Calculated properties

| Crystal | Space group | Case | Method | Remark | Result | experiment |
|---|---|---|---|---|---|---|
| K4SnGeSe2Te2 | Pm, monoclinic | - | revM06 | - | computed E_g^dir 3.010 eV | - |
| B3N2P | Imm2, orthorhombic | - | evGW0@r²SCAN | - | computed E_g^dir 1.837 eV | - |
| gallium arsenide (GaAs) | - | +1% biaxial strain in the (110) plane | hybrid DFT (HSE06) | - | computed E_g^dir 1.186 eV | unstrained GaAs (ZnS type, F-43m): band gap = 1.35 eV (298 K) |
| MgAg2SiTe4 | I-42m | - | B1WC | - | computed E_g^dir 1.431 eV | - |
| loellingite iron diarsenide | - | at 2 GPa | DFT (LDA) | doubtful: the k-points may have missed a band edge, or a crossing of bands | computed E_g^dir 0.512 eV | - |
| NaZnSeH | R-3m, rhombohedral | - | DFT (r2SCAN) | - | computed E_g^dir 2.752 eV | - |
| CaSc2ZrO6 | R3 | - | r²SCAN0 | - | computed E_g^dir 7.340 eV | - |
| ordered Mg0.5Hg0.5O | R-3m, rhombohedral | +2.4% uniaxial strain along [0001] | DFT (r2SCAN) | doubtful: two programs disagree under PBEsol | computed E_g^dir 2.407 eV | - |
| LaHI2 | R3m, rhombohedral | - | r²SCAN+D3(BJ) | - | computed E_g^dir 3.443 eV | - |
| ordered Mg0.6Hg0.4Te | R3m, rhombohedral | at 2 GPa | DFT (PBEsol) | - | computed E_g^dir 0.536 eV | - |
| ordered Si0.25Ge0.75 | R3m, rhombohedral | -1.5% biaxial strain in the (0001) plane | hybrid DFT (HSE06) | - | computed E_g^dir 1.393 eV; ΔE vs. the undeformed cell 6.306 meV atom⁻¹; average in-plane stress (σ_xx + σ_yy)/2 (tensile > 0) -3.119 GPa | - |
| ScBiSbInO6 | R3, rhombohedral | at 2 GPa | DD-PBE0 | - | computed E_g^dir 4.568 eV | - |
| sodium strontium aluminum fluoride NaSrAlF6 | P312, trigonal | - | SCAN | - | computed E_g^dir 7.694 eV | - |
| K2SCl4 | I4/mmm | - | LAK | - | computed E_g^dir 2.623 eV | - |
| ordered AlP0.8As0.2 | I-4, tetragonal | - | hybrid DFT (HSE06) | - | computed E_g^dir 2.673 eV | - |
| SnFBr | C2/m, monoclinic | at 6 GPa | hybrid DFT (HSE06) | - | computed E_g^dir 2.812 eV | - |